Formula & Symmetry & Method & V/N [Å3/atom] \\
\hline
SnC$_{3}$ & P-4m2, No. 115 & DFT (PBEsol) & 10.1 \\